Crystal, Method, Remark, Result
one Ir adatom on strained Mo(110) (εxx = εyy = +1.5%), transition-state theory on r2SCAN+rVV10, not checked against measurements, hopping rate per path in the easiest direction at 25 °C 0.085 s⁻¹; hopping rate per path in the easiest direction at 100 °C 37 s⁻¹; hopping rate per path in the easiest direction at 250 °C 37000 s⁻¹; hopping rate per path in the easiest direction at 400 °C 1.7e+06 s⁻¹
one Mo adatom on strained Cu(110) (εxx = εyy = +1.5%), transition-state theory on r2SCAN+rVV10, "not checked against measurements; the adatom is metastable, as it's lower once it enters or rearranges the surface; only a scale, as the barrier is under 3 kT", hopping rate per path in the easiest direction at 400 °C 1.1e+11 s⁻¹
isolated Cu_ad on Co(0001) with a 1/4 ML N adlayer, transition-state theory on r2SCAN+rVV10 with RPBE's prefactor, "not checked against measurements; the added element's arrangement is assumed; only a scale, as the barrier is under 3 kT", hopping rate per path in the easiest direction at 400 °C 2e+11 s⁻¹
one adsorbed Cu atom on an Ru(10-10) substrate, transition-state theory on RPBE with PBEsol's prefactor, the same calculation in r2SCAN+rVV10 missed its lab check on barriers; the program warned about an electronic state; the slab's magnetism may be an artefact, hopping rate per path in the easiest direction at 25 °C 3.1e+08 s⁻¹; hopping rate per path in the easiest direction at 100 °C 2.2e+09 s⁻¹; hopping rate per path in the easiest direction at 250 °C 2e+10 s⁻¹; hopping rate per path in the easiest direction at 400 °C 7e+10 s⁻¹
one adsorbed Ru atom on a (110)-oriented W substrate compressed by 1.5% along both in-plane directions, transition-state theory on r2SCAN+rVV10, not checked against measurements, hopping rate per path in the easiest direction at 25 °C 0.0016 s⁻¹; hopping rate per path in the easiest direction at 100 °C 1.7 s⁻¹; hopping rate per path in the easiest direction at 250 °C 4800 s⁻¹; hopping rate per path in the easiest direction at 400 °C 400000 s⁻¹